Simulation summary

HISS predicts that a neutral Zr antisite on the Si site (Zr_Si) in Zr3MnAl3Si2 (space group P-62m) (27 atoms/cell) has a DOS within ~0.4 eV of EF of 0.291 states/eV per atom.